{"formula": "tetragonal C1 N4 Nb3 Ta2", "sg": "No. 139", "xc": "r²SCAN", "DOS near EF (about ±0.2 eV) [states/eV per atom]": 0.392}
{"formula": "Y3In2Al2GaN8", "sg": "Cm", "case": "+1.2% uniaxial strain along [100]", "xc": "LDA", "average electron effective mass [mₑ]": 0.51}